Computed values

Within r²SCANh, barium metatantalate in Pbam is found to have a formation energy of -3.30 eV per atom. Within r2SCAN, Ta2W5 in I4/mmm is found to have a formation energy of -0.10 eV per atom. CaIrGa in Pnma was studied in r2SCAN, where its formation energy equals -0.67 eV per atom. LaN2 in C2/c was studied in rev-vdW-DF2, where its formation energy equals -1.07 eV per atom. HgCdO2 in C2/m was studied in r²SCANh, where its formation energy equals -0.83 eV per atom. germanium diselenide in Pa-3 was studied in r2SCAN, where its formation energy equals 0.10 eV per atom. In experiments on GeSe2 (phase not stated), the formation enthalpy is -93.2 kJ/mol (298.15 K). Within vdW-DF-cx, Zr2Zn in I4/mmm is found to have a formation energy of -0.18 eV per atom. Within r2SCAN, TiRuSi in Cm (non-spin-polarized) is found to have a formation energy of -0.93 eV per atom. B35 CoSn was studied in PBEsol, where its formation energy equals -0.15 eV per atom. As measured, CoSn (P6/mmm) has a formation enthalpy of -7 kcal/mol (298 K). Within r2SCAN, Rb2Cd(CO3)2 in R-3m is found to have a formation energy of -1.70 eV per atom. YbPSe3 in R-3 was studied in r²SCAN+rVV10, where its formation energy equals -1.00 eV per atom. Within r2SCAN, Ho6WO12 in R-3 is found to have a formation energy of -3.69 eV per atom.